DFT results

| Formula | Symmetry | System | Theory | Remark | Result |
|---|---|---|---|---|---|
| 3R-MoS2 | R3m | interstitial Cl | hybrid DFT (HSE06) | - | distance from the Cl atom to its nearest neighbour, S (charge +1) 1.91 Å; distance from the Cl atom to its nearest neighbour, S (charge -1) 2.50 Å |
| surface formed by adsorbing H atoms on bare bixbyite In2O3(111) at an areal density of 20.3 nm⁻² | - | 1.78 nm² supercell | r2SCAN+rVV10 | a rebuilt layer, which a real surface needn't reach; electrons probably enter the slab's conduction band, so it's sensitive to the cell and method | mean Bader charge before the modification (surface O bonded to 1 H of the added atoms) -1.27 e; mean Bader charge after the modification (surface O bonded to 1 H of the added atoms) -1.28 e; mean length of the intact back bonds to In before the modification (surface O bonded to 1 H of the added atoms) 2.162 Å; mean length of the intact back bonds to In after the modification (surface O bonded to 1 H of the added atoms) 2.247 Å |